DFT results

sodium lanthanum disulfide [R-3m, #166] by revPBE -> atomic volume 26.9 Å³/atom
Hf3Ta2NbC6 [C2/m], -2% biaxial strain in the (001) plane by PBE -> unit-cell parameter a 16.39 angstrom, unit-cell edge length b 3.151 angstrom, unit-cell parameter c 5.645 angstrom, ρ 12.78 g/cm³, average nearest-neighbor distance 2.240 angstrom, distance from hafnium to the closest atom in its first coordination shell 2.276 angstrom
H1 Na2 [P-3m1, #164] by LDA -> min. optical phonon freq. at Γ (imag. as negative) 91.38 1/cm
ordered CoGe₀.₂₅Si₀.₇₅ [R3, #146] by r2SCAN -> atomic volume 10.9 Å³/atom
Mn1 Nb1 S4 [Amm2, #38], +2.4% biaxial strain parallel to (100) by PBE (remark: doubtful) -> near-Fermi-level density of states (DOS, window half-width ≈ 0.4 eV) 0.439 states/eV per atom
Cr1 N8 W7 [P3m1, #156] by SevenNet-l3i5 (machine-learned potential) -> elastic stiffness coefficient c44 110.5 GPa, ν (Hill average) 0.255, polycrystalline P-wave velocity 5.043 km/s, transverse wave speed cT in a polycrystalline solid 2.891 km/s, Debye temperature from elastic wave velocities 443.1 K
As3 Ga2 In1 [P3m1, #156] by r2SCAN -> unit-cell parameter a 4.110 angstrom, unit-cell parameter c 10.11 angstrom, ρ 5.379 g/cm³, average nearest-neighbor distance 2.480 angstrom
ordered MoS₁.₂₅Se₀.₇₅ [P3m1, #156] by LDA (remark: doubtful: it includes the strain energy of another functional's geometry) -> formation enthalpy -1.05 eV atom⁻¹